First-principles data

Compound  Symmetry  System  Theory  Result
carbon  No. 227  relaxed (111)[11-2] shear, constant hydrostatic P = 4 GPa, stress and strain measured from the pressurized state  r2SCAN meta-GGA  Cauchy shear stress at 21% shear strain 84.6 GPa; Cauchy shear stress at 24.5% shear strain 91.5 GPa; Cauchy shear stress at 28% shear strain 96.3 GPa; Cauchy shear stress at 31.5% shear strain 98.7 GPa; Cauchy shear stress at 33.2% shear strain 97.5 GPa
silicon  No. 227  ordered alloy formed by replacing 1 out of every 16 Si atoms with Be, charge-neutral Si₁₅Be cell with F-43m symmetry, sheared on the (111) plane in the [11-2] direction, remaining stresses relaxed to zero  GGA-PBEsol  Cauchy shear stress at 21% shear strain 5.61 GPa; Cauchy shear stress at 24.5% shear strain 5.78 GPa; Cauchy shear stress at 28% shear strain 5.95 GPa; Cauchy shear stress at 31.5% shear strain 6.11 GPa; Cauchy shear stress at 35% shear strain 5.96 GPa